First-principles data

Formula  Case  Method  Remark  Result
surface decomposition of SiF$_{4}$* to SiF$_{3}$* + F* on the Si termination of Mo$_{3}$Si(110)  -  rev-vdW-DF2  this method missed its lab check  reaction barrier measured from the adsorbed reactant 0.65 eV; transition-state energy relative to the gas-phase reactant 0.43 eV
the reaction Ru(C2H5)Cp(CO)2* → Ru(CH3CH)Cp(CO)2* + H* on Ru(0001) precovered with 10.1 O per nm²  1.59 nm² cell  RPBE//rev-vdW-DF2  the barrier may be too high, as the path starts above the reactants' lowest state; the reactant is unbound in this method, so this means little  reaction barrier measured from the adsorbed reactant 1.34 eV
NbF_ads → Nb_ads + F_ads on NbSi$_{2}$(10$\bar{1}$2), Si-terminated  -  optB88-vdW//rev-vdW-DF2  the same calculation in rev-vdW-DF2 missed its lab check; the saddle has no imaginary mode on a rigid slab; an earlier saddle may be higher; the top lies below the separated reactants or products  reaction barrier measured from the adsorbed reactant 0.82 eV
reaction Ir(cyclo[C(CHCH3)CHCHCHCH])(cod)* → Ir(cod)* + cyclo[C(CHCH3)CHCHCHCH]* on Al/Ir-terminated IrAl(110)  cod: 1,5-cyclooctadiene  r2SCAN+rVV10//rev-vdW-DF2  the same calculation in rev-vdW-DF2 missed its lab check  reaction barrier measured from the adsorbed reactant 0.10 eV
the reaction AlH(Cp)* → AlH* + (Cp)* on Al-terminated θ-CuAl2(001)  -  rev-vdW-DF2  this method missed its lab check  reaction barrier measured from the adsorbed reactant 0.28 eV
elementary step AlH(CH$_{2}$CHCH$_{2}$)* → Al(CH$_{2}$CHCH$_{2}$)* + H* at the Al/Co-terminated (110) surface of CoAl  -  r2SCAN+rVV10//rev-vdW-DF2  the same calculation in rev-vdW-DF2 missed its lab check; the slab's lower magnetic state isn't used  reaction barrier measured from the adsorbed reactant 0.05 eV
C$_{2}$H$_{2}$* dissociation to 2 CH* on Co(0001)  -  optB88-vdW//rev-vdW-DF2  the same calculation in rev-vdW-DF2 missed its lab check  reaction barrier measured from the adsorbed reactant 1.21 eV; transition-state energy relative to the gas-phase reactant -1.55 eV
elementary step TiHCl* → TiH* + Cl* at the N/Ti-terminated (100) surface of TiN  -  optB88-vdW//rev-vdW-DF2  the same calculation in rev-vdW-DF2 missed its lab check  reaction barrier measured from the adsorbed reactant 1.55 eV